At the r2SCAN level, Li$_2$ZnGeO$_4$ in Pmn2$_1$ (remark: signs depend on the cell's orientation) shows a second-order NLO tensor element d$_{33}$ of 1.37 pm/V, a second-order NLO tensor element d$_{32}$ of -0.36 pm/V and a second-order NLO tensor element d$_{31}$ of -0.20 pm/V.